Simulation summary

Task: estimate the transition-state theory on optB88-vdW//r2SCAN+rVV10 result for SnCl4 adsorbed on methylated amorphous SiO2 (a model of SiOCH), with 2.8 Si-CH3 and 1.4 OH per nm² (1.45 nm² cell, gas at 10 Pa) (remark: not checked against measurements; one patch of a glass that a learned potential made; the slab may have a lower form).
Answer: lg θeq for molecular adsorption at 250 °C, with no reactions considered -7.4

Q: What does transition-state theory on rev-vdW-DF2//r2SCAN+rVV10 give for tricarbonyl(2,3-dimethylbutadiene)ruthenium adsorbed on a full inhibitor layer of butylphosphonic acid (bound by BuPO3H2 → PC4H10O3* + ½ H2; 5.6 per nm²) on bare TiN(100) (1.78 nm² cell, gas at 10 Pa) (remark: not checked against measurements; with estimated vibrations)?
A: The lg θeq for molecular adsorption at 250 °C, with no reactions considered is -11.6.

Task: estimate the transition-state theory on r2SCAN+rVV10 result for HfCl4 adsorbed on a full inhibitor layer of 1,2-ethanedithiol (bound by ethanedithiol → C2H4* + 2 S* + H2; 2.0 per nm²) on clean W(110) surface (10 Pa gas pressure, 1.48 nm² cell) (remark: not checked against measurements; the inhibitors move aside, over an unknown barrier; with estimated vibrations).
Answer: lg θeq for molecular adsorption at 250 °C, with no reactions considered -3.7

Task: estimate the transition-state theory on r2SCAN+rVV10 result for (cyclopentadienyl)trimethoxohafnium adsorbed on a full inhibitor layer of (dimethylamino)trimethylsilane (bound by SiMe3(NMe2) → SiC5H14N* + ½ H2; 1.9 per nm²) on clean Ru(0001) surface (10 Pa gas pressure, 1.57 nm² cell) (remark: not checked against measurements; with estimated vibrations).
Answer: lg θeq for molecular adsorption at 250 °C, with no reactions considered -11.6

Task: estimate the transition-state theory on ωB97M-V//r2SCAN+rVV10 result for Mo(CO)6 adsorbed on a full inhibitor layer of butylamine (bound by BuNH2 → C4H11N*; 1.7 per nm²), less one molecule per cell, on a-Si3N4 with an areal density of 4.3 per nm² for NH2 and 4.3 per nm² for NH (10 Pa gas pressure, 1.16 nm² cell) (remark: not checked against measurements; one patch of a glass that a learned potential made; the slab has a lower form; with estimated vibrations).
Answer: lg θeq for molecular adsorption at 250 °C, with no reactions considered -6.9

Q: What does transition-state theory on optB88-vdW//r2SCAN+rVV10 give for tricarbonyl(trimethylenemethane)ruthenium adsorbed on a full inhibitor layer of acetic acid (bound by AcOH + OH* → C2H3O2* + H2O; 6.7 per nm²) on amorphous HfO2 with 6.7 OH per nm² (1.19 nm² cell, gas at 10 Pa) (remark: not checked against measurements; one patch of a glass that a learned potential made; with estimated vibrations)?
A: The lg θeq for molecular adsorption at 250 °C, with no reactions considered is -6.6.

Q: What does transition-state theory on r2SCAN+rVV10 give for bis(ethylcyclopentadienyl)ruthenium adsorbed on a full inhibitor layer of trichloro(propyl)silane (bound by Si(nPr)Cl3 → SiC3H7Cl2* + Cl*; 2.0 per nm²), less one molecule per cell, on clean Cu(111) surface (10 Pa gas pressure, 1.48 nm² cell) (remark: not checked against measurements; with estimated vibrations)?
A: The lg θeq for molecular adsorption at 250 °C, with no reactions considered is -2.9.

Task: estimate the transition-state theory on optB88-vdW//r2SCAN+rVV10 result for MoO2Cl2 adsorbed on a full inhibitor layer of phenol (bound by phenol + OH* → C6H5O* + H2O; 3.6 per nm²), less one molecule per cell, on a-Al2O3 with a surface OH coverage of 7.2 per nm² (10 Pa gas pressure, 1.11 nm² cell) (remark: not checked against measurements; one patch of a glass that a learned potential made; the slab has a lower form; with estimated vibrations).
Answer: lg θeq for molecular adsorption at 400 °C, with no reactions considered -4.6

Q: What does transition-state theory on rev-vdW-DF2//r2SCAN+rVV10 give for MoO2Cl2 adsorbed on a full inhibitor layer of butylphosphonic acid (bound by BuPO3H2 → PC4H10O3* + ½ H2; 5.9 per nm²) on clean Mo(110) surface (10 Pa gas pressure, 1.54 nm² cell) (remark: not checked against measurements; the adsorbed precursor is ionized, so this holds only at about one per cell; with estimated vibrations)?
A: The lg θeq for molecular adsorption at 400 °C, with no reactions considered is -8.5.